Calculated properties

MnCoAl (I4mm), (001) surface by r2SCAN → surface energy σ 1.63 J/m²
ZrWTc2 (Fm-3m), (331) surface by r2SCAN → surface energy σ 2.96 J/m²
orthorhombic ordered Mg0.2Hg0.8Te(100) (No. 36) by r²SCAN+rVV10 → surface energy σ 0.22 J/m²
hexagonal SnAg3Li3(10-11) (No. 176) by r²SCAN+rVV10 → surface energy σ 0.91 J/m²
cubic TaTi3C4(100) (No. 221) by r2SCAN → surface energy σ 1.74 J/m²
Cr (Pm-3n), (310) surface, no spin by r2SCAN → surface energy σ 3.75 J/m² [observed: Cr (bcc, Im-3m): mean surface energy 2.2 J/m²]
Y16AgZn7S32 (P-43m), (310) surface by r2SCAN → surface energy σ 0.65 J/m²
orthorhombic Al4AuRu3(010) (No. 47) by r2SCAN → surface energy σ 2.20 J/m²
tetragonal AlCd2AgSe4(001) (No. 121) by r2SCAN → surface energy σ 0.43 J/m²
hexagonal Sn2Pd3Ba(30-31) (No. 183) by r2SCAN → surface energy σ 0.76 J/m²
monoclinic Pt2CaNaGe(111) (No. 5) by r2SCAN → surface energy σ 0.92 J/m²
SrZn4Te5 (P3m1), (10-10) surface by r²SCAN+rVV10 → surface energy σ 0.30 J/m²
orthorhombic trinickel boride (Ni3B) (No. 62), (101) surface plane, NSP calculation by LDA → surface energy σ 2.80 J/m²
orthorhombic PdTiZr(100) (No. 38) by r²SCAN+rVV10 → surface energy σ 2.02 J/m²
tetragonal RuMn2V3(213) (No. 123) by r2SCAN → surface energy σ 2.58 J/m²
trigonal SrSiTeO6(11-22) (No. 149) by r²SCAN+rVV10 → surface energy σ 1.20 J/m²
Ca2Pt2Ga (C2/c), (110) surface by r2SCAN → surface energy σ 1.05 J/m²
orthorhombic In3Cu9La2(110) (No. 58) by r2SCAN → surface energy σ 1.24 J/m²
orthorhombic SnCaSr(201) (No. 62) by r2SCAN → surface energy σ 0.73 J/m²
tetragonal Al2SiTe(102) (No. 122) by r²SCAN+rVV10 → surface energy σ 0.88 J/m²
triclinic Al8In3MoSb12(10-1) (No. 1) by r2SCAN → surface energy σ 0.62 J/m²
tetragonal AlNaTe2(110) (No. 140) by r²SCAN+rVV10 → surface energy σ 0.26 J/m²
Ca3Ga3Si2 (Cmcm), (041) surface by r2SCAN → surface energy σ 0.67 J/m²
hexagonal Bi3NiTh5(10-10) (No. 193), NSP calculation by r2SCAN → surface energy σ 0.83 J/m²